Simulation summary

When lithium nitride (LiN3) in C2/m is calculated with r2SCAN+D4, the mean atomic volume is 10.5 Å³/atom.
When BiB3S6 in P-6c2 is calculated with r2SCAN+rVV10, the mean atomic volume is 24.1 Å³/atom.